Q: What does DFT-PBE give for cubic ZnAu$_{2}$Ti [Fm-3m, no. 225]?
A: The volumetric mass density is 12.65 g/cm³, the energy above the convex hull of competing phases is -2 meV/atom, the cohesive energy is 3.48 eV/atom and the DOS at the Fermi level is 0.56 per eV per atom.

Q: What does r2SCAN+rVV10, averaged at 300 K give for orthorhombic lead bromide [Pnnm, no. 58]?
A: The average effective mass of holes is 1.02 m0.